{"formula": "Zn3Si2GeC3S3", "sg": "P31m", "xc": "HSE06", "remark": "doubtful: it includes the strain energy of another functional's geometry", "mixing energy relative to ZnGeCS and ZnSiCS in the P3m1 structure [meV per atom]": -5.033}
{"formula": "Zn3SiGe2C3S3", "sg": "P31m", "xc": "WC", "remark": "doubtful: it includes the strain energy of another functional's geometry", "mixing energy relative to ZnGeCS and ZnSiCS in the P3m1 structure [meV per atom]": -8.194}